{"formula": "BeGeN2", "sg": "Pna21, no. 33", "case": "temperature: 300, carriers: holes, doping: 19", "xc": "r²SCAN", "AMSET-calculated p-type mobility at 300 K along the axis with the second-highest mobility [cm²/Vs]": 78, "polar optical phonon (POP) fraction of intrinsic hole scattering at 300 K [%]": 83, "polar optical phonon scattering rate of holes in the pure crystal at 300 K [per ps]": 9.5, "hole mobility at p = 10¹⁹ cm⁻³ and 300 K (AMSET) [cm²/Vs]": 29, "AMSET electrical conductivity at 300 K for a hole concentration of 10¹⁹ cm⁻³ [S/cm]": 46, "maximum p-type power factor along the best axis at 300 K from AMSET [μW/(cm K²)]": 25.0}
{"formula": "CoNbO4", "sg": "C2/m, no. 12", "xc": "HSE", "calculated direct band gap [eV]": 3.36, "calculated band gap in the presence of spin-orbit coupling [eV]": 3.37}
{"formula": "Ni15O16", "sg": "R-3m, no. 166", "xc": "r²SCAN", "calculated energy band gap [eV]": 0.00}
{"formula": "potassium pentaselenide (K2Se5)", "sg": "P212121, no. 19", "xc": "DD-RSH-CAM with spin-orbit coupling", "calculated energy band gap [eV]": 1.90}